DFT results

| Formula | Symmetry | System | Method | Remark | Result |
|---|---|---|---|---|---|
| WMn3O6 | R-3 | molybdenum substituting for tungsten (Mo_W) (site 1 of 2), 1 out of 4 | PBEsol+DMFT | not the ground state | largest screened d-shell local moment in the paramagnetic phase 4.820 μB; largest equal-time local magnetic moment of any d shell 4.838 μB |
| ZrSc3 | P4/mmm | (110) face, 11.3 Å thick layer | PET-OMat-S (machine-learned potential) | - | surface energy γ 1.05 J/m² |
| AgMnSe2 | P-3m1 | - | SevenNet-0 (machine-learned potential) | - | elastic stiffness constant C44 10.22 GPa; polycrystalline Poisson's ratio ν (Hill average) 0.392; longitudinal sound velocity v_l (polycrystalline) 3.573 km/s; shear sound speed (polycrystalline) 1.505 km/s; θ_D from elastic constants 184.3 K |
| Ta2CrS6 | P-31m | - | r2SCAN+D3(BJ) | - | net magnetization 0.22 μB per atom |
| Ga2Zn2Pt2Mg | R-3m | (11-20) face, 10.8 Å thick layer | DFT-PBEsol | - | density of states within about 0.2 eV of the Fermi energy 0.392 states/eV per atom |
| Al3Ir | P6_3/mmc | tantalum substituting for iridium (Ta_Ir), with 12.5% tantalum | SG4 | - | density of states within about 0.4 eV of the Fermi energy 0.223 states/eV per atom |
| PdNi2Zn3 | - | (110) film, about 8 Å thick, with Pt for the outermost Ni | DFT-PBEsol | - | ⟨d_NN⟩ 2.511 Å; out-of-plane distance between the outermost atoms 6.623 Å; minimum distance d_min from a substitution site to any atom in the rest of the slab 2.514 Å |
| Ir6VTi5 | Immm | (001) face, 18.2 Å thick layer | DFT-r2SCAN | - | surface energy γ 2.71 J/m² |